Pnnm CrB4(100) on R-3m YOF(0001) | r2SCAN+rVV10 (remark: this method failed a lab check: work of separation) | work of separation: 0.97 J m⁻²
film of monoclinic Y$_2$SiO$_5$(11-1) on monoclinic In$_6$S$_7$(001) | r2SCAN+rVV10 | work of separation: 0.68 J m⁻² | shortest distance across the interface: 2.15 Å | interfacial dipole shift: -1.12 eV
film of cubic Co$_2$FeAl(111) on rhombohedral Ge$_4$As$_2$Te$_7$(0001) | r2SCAN+rVV10 (remark: this method failed a lab check: work of separation) | work of separation: 2.22 J m⁻²
VB(111) (CrB type) with a Pt$_3$Sn(111) overlayer | r2SCAN+rVV10 | work of separation: 3.84 J m⁻² | work of adhesion W$_{ad}$ (at most 2γ_metal): 3.42 J m⁻² | angle of contact: 0 degrees | interface spacing: 1.75 Å